Simulation summary

Crystal & Case & Functional & Remark & Result \\
\hline
Mo(110) with adsorbed N2H4 and no other surface species or termination layer & molecular adsorbate, areal density 0.89 nm⁻² & vdW-DF2 & the same calculation in r2SCAN+rVV10 missed its lab check & energy of adsorption, negative when adsorption is favorable -1.26 eV \\
Ru(EtCp)2 adsorbed on bare AlN(10-10) & coverage 0.59 per nm², intact & r2SCAN+rVV10 in VASP & not checked against measurements; partly dissociated, with a bond stretched by over 18% & energy of adsorption, negative when adsorption is favorable -1.63 eV \\
AlI adsorbed on Cu(111) & - & r2SCAN+rVV10//rev-vdW-DF2 & the same calculation in rev-vdW-DF2 missed its lab check & Ead (negative = bound) -2.72 eV; ΔEf (vs. Al(s), HI(g), H2(g)) -1.86 eV \\
C2H4 adsorbate on the clean (110) face of rutile-structured SnO2 & molecular adsorbate, areal density 0.78 nm⁻² & r2SCAN+rVV10 & depends on the slab's thickness & energy of adsorption, negative when adsorption is favorable -1.69 eV \\
trisilylamine adsorbed on bare θ-TaN(0001), ending in Ta & molecular adsorbate, areal density 1.12 nm⁻² & vdW-DF2 & the same calculation in r2SCAN+rVV10 missed its lab check; the surface is metastable, as it has a lower form; at best metastable, as a reacted form is lower in r2SCAN+rVV10 & energy of adsorption, negative when adsorption is favorable -4.35 eV \\
AlCl3 on W(110) precovered with 0.5 ML O in threefold hollow sites, (2×1) cell & molecular adsorbate, areal density 0.88 nm⁻² & r2SCAN+rVV10 & not checked against measurements; counts from the monomer, though the vapour can be largely dimers; at best metastable, as a reacted form is lower in r2SCAN+rVV10 & energy of adsorption, negative when adsorption is favorable -1.95 eV \\
MeSH adsorbed on TiN(111), with a full layer of NH in the places of the next N & molecular adsorbate, areal density 1.08 nm⁻² & rev-vdW-DF2 & not checked against measurements; an idealized termination & energy of adsorption, negative when adsorption is favorable -0.29 eV \\
Ni(iPr-dad)2 adsorbed on Si-terminated NiSi2(111) & iPr-dad: 1,4-diisopropyl-1,4-diazabutadiene & optB88-vdW//rev-vdW-DF2 & the same calculation in rev-vdW-DF2 missed its lab check & Ead (negative = bound) -1.49 eV; E_f (vs. Ni(s), CH4(g), NH3(g), H2(g)) 13.91 eV \\